Computed values

Crystal; Space group; Functional; ΔR between polarizations at 1550 nm [points]
Ba3LaZr2Ti2N8; Cm; r²SCAN+rVV10; 62